Computed values

Crystal & Symmetry & Case & Functional & Remark & Result \\
\hline
Zr5TiSn2 & I4/mmm & +4.5% shear strain between [001] and [110] & TM & - & theoretical electronic band gap 0.00 eV \\
BiCl$_6$MgTl & P312 & - & DFT (PBEsol) & - & lowest ω$_{opt}$(Γ) (< 0 if imaginary) 27.75 cm^-1; mean clamped-ion dielectric constant 3.575; polarization-averaged long-wavelength refractive index 1.891; optical anisotropy Δn (n$_e$ − n$_o$) -0.070 \\
Ag$_2$Ga$_2$STe$_3$ & C2 & - & MS-PBEl & doubtful: it includes the strain energy of another functional's geometry & ΔH$_f$ -0.30 eV per atom \\
BeSe$_2$Zn & Pmn2$_1$ & - & r2SCAN meta-GGA & - & ΔH$_f$ -0.87 eV per atom \\
chalcopyrite zinc tin nitride & - & - & DFT (PBEsol) & - & lowest ω$_{opt}$(Γ) (< 0 if imaginary) 136.6 cm^-1; lattice thermal conductivity at 300 K, averaged over x, y and z 47.42 W/(m K); phonon thermal conductivity perpendicular to the c-axis at 300 K 46.30 W/(m K); phonon thermal conductivity along the c-axis at 300 K 49.66 W/(m K); directionally averaged lattice thermal conductivity at 300 K without isotope scattering 54.81 W/(m K) \\
CGe$_2$Si$_5$ & Pmm2 & - & r2SCAN meta-GGA & without LO-TO splitting & highest phonon wavenumber at q = 0 (without LO–TO splitting) 575 cm^-1 \\
Ba4Mg2PtAuSn4 & Imm2 & - & PET-OMat-S (machine-learned potential) & without LO-TO splitting & highest phonon wavenumber at q = 0 (without LO–TO splitting) 259 cm^-1 \\
Mg3CdSe4 & R-3m & on the lattice of Mg3ZnSe4 & DFT (PBEsol) & - & theoretical electronic band gap 1.01 eV \\
HgMgTe$_3$Zn & Imm2 & - & DFT (PBEsol) & - & average volume per atom 31.8 Å3/atom \\
Br$_2$GeI$_4$In$_2$Pb & Cm & - & HISS & - & average volume per atom 39.9 Å3/atom \\
LaNiSb & F$\bar{4}$3m & - & HSE06 hybrid DFT & - & theoretical electronic band gap 0.70 eV \\
Ag$_2$KRbTe$_4$Zr & P2 & - & r2SCAN meta-GGA & - & electron band mass 0.64 m_0 \\
Cd$_4$SSe$_3$ & Pmn2$_1$ & under 4.5 GPa pressure & r2SCAN meta-GGA & - & average volume per atom 26.0 Å3/atom \\
HfN$_2$Nb & P$\bar{3}$m1 & (2,2) superlattice & HSE06 hybrid DFT & - & theoretical electronic band gap 0.00 eV \\
Rh2PtInB & P4/mmm & on the lattice of Rh2NiInB & r2SCAN meta-GGA & doubtful: the average over energy may be far from the value at the Fermi level itself, and can even change the other way & average DOS within approximately ±0.2 eV of the Fermi level 0.183 states/eV per atom \\
PdInSb & P3m1 & - & SevenNet-l3i5 (machine-learned potential) & doubtful: it relaxed to a cell whose proportions differ from the given one's by over 8%; without LO-TO splitting & highest phonon wavenumber at q = 0 (without LO–TO splitting) 161 cm^-1 \\
Au$_2$Si$_5$Sr$_2$Zn & Amm2 & - & DFT (PBEsol) & - & average volume per atom 19.2 Å3/atom \\
RbCrSe2 & I-4m2 & - & r2SCAN meta-GGA & - & average DOS within approximately ±0.2 eV of the Fermi level 0.442 states/eV per atom; Fermi velocity averaged over the Fermi surface 3.311 10⁵ m/s; spin polarisation of the electronic states near the Fermi level 100 %; G$_{Hill}$ 14.72 GPa; polycrystalline Young's modulus (Hill) 38.04 GPa; elastic stiffness constant C$_{11}$ 52.99 GPa \\
HfZr$_2$ & P6/mmm & (0001) in-plane biaxial strain of -1% & DFT (PBEsol) & - & average volume per atom 21.5 Å3/atom \\
AlGaSSeTe & P1 & - & DFT (PBEsol) & - & polycrystalline longitudinal sound velocity 3.540 km s⁻¹; transverse wave speed c$_T$ in a polycrystalline solid 2.098 km s⁻¹; Debye characteristic temperature from elastic data 233.9 K \\
Fe$_4$HfNi$_2$Ti$_5$ & I4/mmm & - & PET-OMat-S (machine-learned potential) & - & G$_{Hill}$ 56.39 GPa; polycrystalline Young's modulus (Hill) 151.4 GPa; largest normal-mode wavenumber at the simulation cell's Brillouin-zone center 294.2 cm^-1; formation energy referenced to the P4/mmm phases of Hf$_3$Fe$_2$Ni and Ti$_3$Fe$_2$Ni 19.50 meV atom⁻¹; Voigt-Reuss-Hill Poisson ratio ν$_{VRH}$ 0.342; polycrystalline longitudinal sound velocity 5.518 km s⁻¹ \\
AlBaCdPt$_2$ & I$\bar{4}$m2 & - & HSE06 hybrid DFT & - & ΔH$_f$ -0.74 eV per atom \\
KTaSe2 & P-6m2 & - & r2SCAN meta-GGA & - & ΔH$_f$ -1.06 eV per atom \\
Ag2In & Immm & - & optPBE-vdW & - & average DOS within approximately ±0.2 eV of the Fermi level 0.301 states/eV per atom \\